Within r2SCAN ΔSCF, a Ga atom (neighbours O at 1.89, 1.90, 1.93 and 1.94 Å; H at 1.76 Å; nearest metal Zn at 2.81 Å; 1.76 Å from the defect) at interstitial H (charge -1; as H on metal; nearest metals Ga at 1.8 Å, In at 2.0 Å, Ga at 2.9 Å, In at 2.9 Å and In at 3.0 Å) in InGaZnO$_4$ in the amorphous phase (remark: not checked against measurements; a learned potential made the glass; usually not the lowest form at this charge; without the cell's charged background, about 0.2 eV higher per unit of positive charge) is found to have a gallium 2p core-level binding energy minus its mean value in the film without defects of -0.02 eV.